DFT-PBEsol gives CaTiO3 perovskite (2 Na_Ca + 1 O vacancy per 8 f.u.) (minimum-energy configuration among those sampled, fully optimized, P1 symmetry, a ≤ b ≤ c in pseudocubic notation) (remark: not checked against measurements; the perovskite cell's tilts and polarity may come from its cation order) a mean metal–anion–metal bridging angle between octahedra of 155.0 ° and a maximum deviation of the cell angles from 90° of 1.0 °.